Calculated properties

PET-OMAD-S (machine-learned potential) run on Au5 Nb3 (space group Im-3m) (remark: doubtful: the cell is unstable against strain in DFT) finished: elastic modulus C11 = 172.1 GPa, elastic modulus C12 = 191.7 GPa, elastic modulus C44 = 73.56 GPa
DFT-PBEsol run on Al1 Cu1 (space group P63/mmc) (remark: doubtful: the cell is unstable against strain in DFT) finished: elastic modulus C11 = 82.04 GPa, elastic modulus C12 = 133.4 GPa, elastic modulus C13 = 88.20 GPa, elastic modulus C33 = 157.0 GPa, elastic modulus C44 = 65.68 GPa
DFT-PBEsol run on Al1 Pt1 Ti2 (space group I4/mmm) (remark: doubtful: the cell is unstable against strain in DFT) finished: elastic modulus C11 = 143.5 GPa, elastic modulus C12 = 173.9 GPa, elastic modulus C13 = 145.9 GPa, elastic modulus C33 = 242.3 GPa, elastic modulus C44 = 99.90 GPa
DFT (r2SCAN) run on Nb1 W3 (space group Pm-3m), using the NbIr3 cell parameters (remark: doubtful) finished: elastic modulus C11 = -70.41 GPa